Computed values

HSEsol run on Mg₃IrCu₂ in P3̄m1, #164, V_Ir[0] center, 48-atom supercell finished: density of states within about 0.4 eV of the Fermi level = 0.262 states/eV per atom
HSE06+D3(BJ) run on NbSe₂ in P6₃/mmc, #194 finished: density of states within about 0.4 eV of the Fermi level = 0.479 states/eV per atom
r2SCAN+rVV10 run on inverse trirutile WV₂O₆, Sc_W center, 1-in-4 replacement finished: density of states within about 0.4 eV of the Fermi level = 0.350 states/eV per atom, spin polarisation near the Fermi level = 99.40 %, net spin moment of the cell = 13 μB, largest spin moment on one atom = 1.498 μB
r2SCAN run on Pd₆AlSn₂ in P6̄2m, #189, Zn_Sn center, 8.33% Zn-doped finished: density of states within about 0.4 eV of the Fermi level = 0.333 states/eV per atom
PBEsol+SOC run on Sr₂Rh₂GeSi in P4mm, #99, K_Sr center (next to 4 Rh and 4 Si), 1-in-8 replacement finished: density of states within about 0.4 eV of the Fermi level = 0.530 states/eV per atom
PBEsol run on Ag₁₂Ga₃Sn in P4/mmm, #123, Pb_Ga center (site 2 of 2), 1-in-6 replacement finished: density of states within about 0.4 eV of the Fermi level = 0.310 states/eV per atom
PBEsol run on Ag₂CoSn₃Se₈ in R3̄m, #166, V_Se[0] center (next to 1 Ag and 3 Sn), 28-atom supercell finished: density of states within about 0.4 eV of the Fermi level = 0.320 states/eV per atom, spin polarisation near the Fermi level = 4.64 %, net spin moment of the cell = 0.484 μB, largest spin moment on one atom = 0.669 μB
TASK run on HfZr₂O in Pnna, #52, Zrᵢ[0] center, 32-atom supercell finished: density of states within about 0.4 eV of the Fermi level = 0.482 states/eV per atom
BEEF-vdW run on Y₅Ag₂In in I4/mcm, #140, V_In[0] center, 32-atom supercell finished: density of states within about 0.4 eV of the Fermi level = 1.274 states/eV per atom
TASK run on Hf₂Mo₃Cr in R3̄m, #166, V_Mo[0] center, 24-atom supercell finished: density of states within about 0.4 eV of the Fermi level = 0.751 states/eV per atom
rMS-RPBEl run on Ge₃BiGaTe₆ in Cm, #8, Cuᵢ[0] center, 33-atom supercell finished: density of states within about 0.4 eV of the Fermi level = 0.320 states/eV per atom
MVS run on CrIr in P6̄m2, #187 finished: density of states within about 0.4 eV of the Fermi level = 0.940 states/eV per atom
r2SCAN run on HfTi₃Cr₃N₇ in R3m, #160 finished: density of states within about 0.4 eV of the Fermi level = 0.259 states/eV per atom, spin polarisation near the Fermi level = -33.53 %, largest spin moment on one atom = 2.624 μB
HSE06 run on Fe₇Co in Fm3̄m, #225 finished: density of states within about 0.4 eV of the Fermi level = 0.533 states/eV per atom, spin polarisation near the Fermi level = -62.85 %, largest spin moment on one atom = 2.910 μB
PBEsol run on Hf₅Si₃ in P6₃/mcm, #193, Sb_Si center, 1-in-12 replacement finished: density of states within about 0.4 eV of the Fermi level = 0.511 states/eV per atom
N12 run on CrCoGe in Cmcm finished: density of states within about 0.4 eV of the Fermi level = 1.115 states/eV per atom, spin polarisation near the Fermi level = 13.04 %, largest spin moment on one atom = 1.917 μB